Simulation summary

PBE+D3(BJ) run on In3Ga3Se4Te2 (Cm, no. 8) finished: average electron effective mass = 0.08 mₑ
r2SCAN+D3(BJ) run on t-BaSnF4 finished: average electron effective mass = 0.64 mₑ